Computed values

amorphous InGaZnO4, O atom (bonded to 1 In, 1 Ga and 2 Zn; 2.69 Å from the defect) at an O vacancy holding one H (charge -1; as H on metal; the missing O was bonded to 1 In and 3 Zn; nearest metals Zn at 1.7 Å, Zn at 1.9 Å, Zn at 2.6 Å, In at 3.1 Å and Ga at 3.3 Å) | HSE06 on r²SCAN geometries (remark: such values missed their lab check; a learned potential made the glass; metals trap two of the electrons, and in HSE06 such forms are almost never as stable as charge +1) | quadrupole coupling C_Q of ¹⁷O 2.84 MHz